* GeBi4Te7 [P-3m1], at 4 GPa: DFT (r2SCAN) average electron effective mass 0.05 m₀; vs experiment: GeBi4Te7 (P-3m1): electron mass 0.27 m_e (conductivity mass, strongly degenerate n-type, reflectivity)
* GeSiN2O [Cm], +1.5% uniaxial strain along [100], other dimensions held: DFT-PBEsol average electron effective mass 0.45 m₀
* InGa5Al2Te8 [P3m1]: r2SCAN+D3(BJ) average electron effective mass 0.36 m₀
* WS<sub>2</sub> (tungsten disulfide) [P6<sub>3</sub>/mmc]: DFT-PBE average electron effective mass 0.51 m₀
* GeSi<sub>5</sub>N<sub>8</sub> [Pm], biaxially strained by +1.2% in the (010) plane: DFT-PBEsol (remark: doubtful) average electron effective mass 0.46 m₀
* forsterite (magnesium orthosilicate) [Pnma], -1.6% strain applied along the [100] axis: DFT-PBEsol average electron effective mass 0.41 m₀
* TiZrPbSnO<sub>6</sub> [Imm2], biaxially strained by +1.2% in the (001) plane: DFT (r2SCAN) (remark: doubtful) average electron effective mass 1.03 m₀
* MgAg2SiS4 [Pmn21]: DFT-PBE average electron effective mass 0.23 m₀
* SnTiBa<sub>2</sub>O<sub>6</sub> [P4/mmm], biaxially strained by +3% in the (001) plane: DFT-PBEsol (remark: doubtful: the result may have an error that comes from the set-up or the analysis) average electron effective mass 0.42 m₀
* aluminium chloride, two-dimensional (2D) nanosheet: DFT-PBEsol (remark: doubtful) average electron effective mass 1.37 m₀
* FeBiSc<sub>2</sub>O<sub>6</sub> [Cm]: LAK (remark: doubtful) average electron effective mass 4.34 m₀
* cesium silver indium chloride double perovskite, biaxially strained by +3% in the (001) plane: DFT-PBE average electron effective mass 0.34 m₀
* Zn<sub>3</sub>MgO<sub>4</sub> [Cm], +1% strain applied along the [001] axis: DFT-PBE average electron effective mass 0.21 m₀
* TiSiO<sub>4</sub> (titanium orthosilicate) [Cmmm]: PBEsol+U average electron effective mass 0.86 m₀
* ZrPtS2Se2 [P2/m]: rev-vdW-DF2 (remark: doubtful) average electron effective mass 0.47 m₀
* SrLi<sub>4</sub>N<sub>2</sub> [I4<sub>1</sub>/amd], biaxially strained by -0.5% in the (001) plane: PBEsol+D3(BJ) average electron effective mass 0.26 m₀
* tetragonal zirconium dioxide: DFT (r2SCAN) average electron effective mass 0.84 m₀
* GaYSc<sub>2</sub>N<sub>4</sub> [Pmmm]: DFT-PBEsol (remark: doubtful) average electron effective mass 0.21 m₀
* CuTaS3 [Pnma], -1% biaxial strain in the (001) plane: DFT-PBEsol (remark: doubtful: the gap is so narrow that the bands may be inverted) average electron effective mass 0.70 m₀
* CSiO<sub>4</sub> [C222<sub>1</sub>]: DFT (LDA) average electron effective mass 1.08 m₀
* InYB<sub>2</sub>N<sub>4</sub> [P2/m]: DFT-PBEsol (remark: doubtful) average electron effective mass 0.43 m₀
* wurtzite AlN [P63mc], +1% uniaxial strain along [0001]: DFT-PBE average electron effective mass 0.30 m₀
* trigonal Se [P3221], -2.25% uniaxial strain along [11-20]: rVV10 average electron effective mass 0.12 m₀
* ZrSnSiO<sub>6</sub> [P2]: DFT-PBE average electron effective mass 1.06 m₀